First-principles data

Calculations on MgZrTiO5 [Cmc21] (under 4 GPa pressure) with r²SCAN yield a longest distance from Ti to its first shell of neighbours of 2.165 Å and a change in volume of -2.338 %.